Computed values

With GGA-PBEsol, we obtain for HfTi2N3 (hafnium titanium nitride) (P-3m1, trigonal) (under biaxial strain of +0.8% in the (11-20) plane) a near-Fermi-level density of states (DOS, window half-width ≈ 0.2 eV) of 0.357 states/eV per atom, an E(ε) − E(0) of 2.254 meV atom⁻¹ and a ⟨σ_∥⟩ (tension positive) of 4.595 GPa.

With DFT-LDA, we obtain for CdO (Fm-3m) (remark: doubtful) a near-Fermi-level density of states (DOS, window half-width ≈ 0.2 eV) of 0.042 states/eV per atom.

With r²SCAN, we obtain for V2SnGe (vanadium tin germanide) (Pmmm, orthorhombic) (at a pressure of 12 GPa) a near-Fermi-level density of states (DOS, window half-width ≈ 0.2 eV) of 0.722 states/eV per atom and an average Fermi velocity of 4.093 10⁵ m/s.

With WC, we obtain for the Cd-Ag compound CdAg3 (I4/mmm, tetragonal) a near-Fermi-level density of states (DOS, window half-width ≈ 0.2 eV) of 0.262 states/eV per atom and an average Fermi velocity of 13.99 10⁵ m/s.